First-principles data

Calculations on Cs2 Nb2 O7 Sr1 (space group C2/m, #12) with DFT (r2SCAN) yield a hole mass (along a) of 2.2 m_e and a hole mass (along b) of 2.2 m_e.
Calculations on Au8 Ba3 Sn3 (space group C2/m, #12) with DFT (r2SCAN) yield a nearest neighbours (Au–Sn) of 2.79 Å and a nearest neighbours (Ba–Au) of 3.18 Å.
With DFT (r2SCAN), we obtain for HfTi5 (space group P-62m) an elastic constant (C11) of 179 GPa, an elastic constant (C12) of 89.0 GPa, an elastic constant (C13) of 76.4 GPa, an elastic constant (C33) of 195 GPa and an elastic constant (C44) of 52.3 GPa.
With r2SCAN+U, we obtain for Cr1 Fe3 Ni2 O24 P6 (space group R3, #146) a bulk modulus of 143 GPa.